α-quartz silica, O-site C neighboring K at an interstitial site, overall spin moment 1 μB when the defect charge is +2, 2 μB when it is +1, metastable arrangement when it is +1 by HISS (remark: it has rearranged away from the named sites; a lower electronic state was found; the carrier changes its orbital on the way; one vibration describes it poorly; such barriers missed their lab check, and real ones can be far lower) => classical hole capture barrier at charge +1 from the configuration coordinate diagram 0.02 eV
hexagonal boron nitride, B-site Mg, total magnetic moment 1 μB for q = 0 and 0 μB for q = -1 by HSE06 (remark: it has rearranged away from the named sites; from an extrapolated curve; such barriers missed their lab check, and real ones can be far lower) => classical hole capture barrier at charge -1 from the configuration coordinate diagram 1.13 eV